Simulation summary

HSE12s gives the (100) face of Hg₃Zn₂Te₅ in Imm2 (film 8.9 angstroms in thickness) a conduction band minimum below the vacuum level of 3.82 eV. DFT-HSE06 predicts that the (001) surface of SnGe2 in I41/amd (18.0 Å film, hydrogen-capped) has a conduction band minimum below the vacuum level of 4.12 eV. MS-B86bl predicts that a thin (100)-oriented layer of Rb₃NiO₂ (~9 Å thick, outermost Rb replaced by Cs) has a conduction band minimum below the vacuum level of 0.99 eV. DFT-PBEsol predicts that the (100) surface of BeAg2SnS4 in I-42m (5.2 Å film) has a conduction band minimum below the vacuum level of 4.67 eV. DFT-HSE06 gives a thin (001)-oriented layer of MgRuO₄ (slab thickness of about 10 Å, indexed in the ordered cell, O atoms nearest the surface replaced with Se) (remark: doubtful) a conduction band minimum below the vacuum level of 5.38 eV. rVV10 gives a 2D form of HfZrS₄ in C2/m (thickness 1 layer) a conduction band minimum below the vacuum level of 5.34 eV. DFT-PBEsol gives the (110) face of K₂NiO₂ in I4/mmm (film 5.5 angstroms in thickness) a conduction band minimum below the vacuum level of 2.87 eV. DFT-PBEsol gives the (010) surface of MgZnSe2 in Pmc21 (7.1 Å film) a conduction band minimum below the vacuum level of 3.69 eV.